Crystal; Symmetry; System; Functional; Remark; Result
In2 O7 V2(110) surface; C2/m; slab thickness = 10.3 Å; DFT-PBEsol; -; surface energy 0.77 J/m²
Sr2Ir4GeSb3; P-4m2; neutral Ge-on-Ir antisite (site 3 of 3), 30-atom cell, from the pure elements; r²SCAN+SOC; doubtful: it includes the strain energy of another functional's geometry; formation energy 1.08 eV
SmCoSb2; P4/nmm; -; PET-OMat-S (machine-learned potential); -; atomic volume 23.0 Å³ per atom
Al4 Ni3 Rh1(110) surface; P4/mmm; slab thickness = 6.1 Å; DFT (r2SCAN); doubtful: the k-mesh, or the interpolation on it, may be too coarse; E_vac − EF 4.85 eV